Calculated properties

We ran DFT (r2SCAN) on orthorhombic BaSi$_2$O$_5$ (300 K) and found that its median speed of the phonons responsible for heat conduction along the hardest heat-flow direction is 2.1 km/s and its median lifetime of phonons carrying heat along the worst-conducting direction is 10 ps. When holes in Y4Te3Se4 in C2/m is calculated with r2SCAN+SOC, the Seebeck coefficient at 900 K and a carrier concentration of 1e+18 cm⁻³ is 736 uV/K, the Seebeck coefficient at 900 K and a carrier concentration of 1e+19 cm⁻³ is 542 uV/K, the Seebeck coefficient at 900 K and a carrier concentration of 1e+20 cm⁻³ is 344 uV/K and the Seebeck coefficient at 900 K and a carrier concentration of 1e+21 cm⁻³ is 150 uV/K. When orthorhombic BaTe$_2$O$_6$ in Cmcm, #63 is calculated with DFT (r2SCAN), the α$_a$ (300 K) is 10.3 ×10⁻⁶ K⁻¹, the α$_b$ (300 K) is 24.0 ×10⁻⁶ K⁻¹ and the axial thermal expansivity α$_c$ at 300 K is 5.6 ×10⁻⁶ K⁻¹. When triclinic MgMo$_2$O$_2$(PO$_4$)$_2$ in P$\bar{1}$, #2 (600 K) is calculated with r2SCAN+U, the phonon frequency at which cumulative κ$_{lat}$ reaches 50% of the total is 89 cm-1 and the phonon frequency at which cumulative κ$_{lat}$ reaches 90% of the total is 309 cm-1.